Computed values

Within PBE, WMo3Te8 (space group Imm2) (+1% biaxial strain in the (010) plane) is found to have an orientationally averaged effective hole mass (harmonic average) of 1.317 m_e.
Within LAK, Rb2Ni3S4 (space group Fmmm) (-1.5% uniaxial strain along [010]) (remark: doubtful) is found to have an orientationally averaged effective hole mass (harmonic average) of 1.852 m_e.
Ge2SiN4 (space group Cc) was studied in GLLB-SC (remark: doubtful), where its orientationally averaged effective hole mass (harmonic average) equals 1.464 m_e.
rocksalt strontium sulfide (space group Fm-3m) (uniaxially strained by +2% along [001]) was studied in LAK, where its orientationally averaged effective hole mass (harmonic average) equals 0.611 m_e, its energy relative to the unstrained structure equals 3.407 meV atom⁻¹ and its uniaxial stress (tension positive) equals 2.062 GPa.